First-principles data

Calculations on the F-43m AlAs host with magnesium incorporated at 1.56% of the aluminum lattice positions (3.4×10²⁰ cm⁻³) (periodic neutral impurities, r2SCAN lattice of the undoped host, spin-orbit coupling neglected) with LAK on r²SCAN geometries (remark: not checked against measurements) yield a Fermi level below the valence band edge of 0.083 eV and a Fermi level below the conduction band edge of 2.215 eV.
With LAK on r²SCAN geometries, we obtain for AlP (F-43m) with C on 1.56% of the P sites (3.8×10²⁰ cm⁻³) (periodic array of neutral dopants, at the undoped r2SCAN lattice, no spin-orbit coupling) (remark: not checked against measurements) a Fermi level below the valence band edge of 0.076 eV and a Fermi level below the conduction band edge of 2.464 eV.
With r2SCAN, we obtain for the F-43m InSb host with beryllium incorporated at 3.12% of the indium lattice positions (4.5×10²⁰ cm⁻³) (non-SOC calculation, ordered array of charge-neutral dopants, undoped r2SCAN+rVV10 cell parameters) (remark: not checked against measurements) a Fermi level below the valence band edge of 0.193 eV and a Fermi level below the conduction band edge of 0.330 eV.
Calculations on GaAlAs2 (P-4m2) with Cd on 12.5% of the Al sites (1.4×10²¹ cm⁻³) (ordered alloy, periodic array of neutral dopants, at the undoped r2SCAN lattice, no spin-orbit coupling) with TASK on r²SCAN geometries (remark: not checked against measurements) yield a Fermi level below the valence band edge of 0.238 eV and a Fermi level below the conduction band edge of 2.097 eV.